DFT results

| formula | symmetry | method | E_form [eV per atom] |
|---|---|---|---|
| CaRhN | P4₂/mmc | PET-OMAD-S (machine-learned potential) | -0.64 |